{"formula": "ZnAlPS", "sg": "R3m", "xc": "PBEsol", "V/N [A^3/atom]": 19.8}
{"formula": "La3As2Se", "sg": "Immm", "xc": "r2SCAN", "V/N [A^3/atom]": 29.3}